Simulation summary

Within r²SCAN+U, Ca2MnO6Pt [No. 12] is found to have a stiffness coefficient c46 of -37.5 GPa.

Au2SrTe2 [No. 141] was studied in r²SCAN, where its r2SCAN gap without SOC equals 1.44 eV.

Within r²SCAN, Al3B4CaO12 [No. 155] is found to have a B–O nearest-neighbor distance of 1.36 Å, an Al–O nearest-neighbor distance of 1.84 Å and a Ca–O nearest-neighbor distance of 2.38 Å.

Within r²SCAN, BaGaMg2Pt [No. 123] is found to have an on-site magnetic moment m_Ba of 0.18 μ_B and an on-site magnetic moment m_Pt of 0.11 μ_B.

AuIn4Pd15 [No. 123] was studied in r²SCAN, where its Pd 4d PDOS per atom integrated over occupied states equals 9.4, its normalized first moment of the occupied Pd 4d projected density of states about EF equals -2.45 eV, its Au 5d PDOS per atom integrated over occupied states equals 9.7, its normalized first moment of the occupied Au 5d projected density of states about EF equals -4.21 eV, its In 5s PDOS per atom integrated over occupied states equals 1.1 and its normalized first moment of the occupied In 5s projected density of states about EF equals -6.11 eV.

Pd5PtIn2 [Pbam] was studied in r²SCAN, where its average Bader charge of Pd equals -0.25 e, its average Bader charge of Pt equals -0.57 e and its average Bader charge of In equals 0.91 e.

Al4GaW [No. 182] was studied in r²SCAN, where its λ at the reflectance dip equals 430 nm and its R_min at the reflectivity dip equals 56 %.

SrCoSeO6 [C2] was studied in r²SCAN+U, where its energy above the ground-state hull equals 135 meV atom⁻¹ and its ρ_calc equals 4.82 g/cc.